{"formula": "H2O/TaC(100) adsorption system with a bare substrate", "case": "0.78 intact molecules per nm²", "xc": "RPBE", "min. d(O–Ta), adsorbate O to surface Ta [Å]": 2.46}
{"formula": "OH adsorbed on N-terminated ε-TaN(10-11)", "xc": "rev-vdW-DF2", "minimum bond length from adsorbed-species oxygen to surface tantalum [Å]": 2.09, "r(O–H) within the adsorbate [Å]": 0.98}
{"formula": "iPrOH adsorbed on bare Ta(110)", "case": "0.81 intact molecules per nm²", "xc": "vdW-DF2", "remark": "at best metastable, as a reacted form is lower in r2SCAN+rVV10", "min. d(O–Ta), adsorbate O to surface Ta [Å]": 2.49}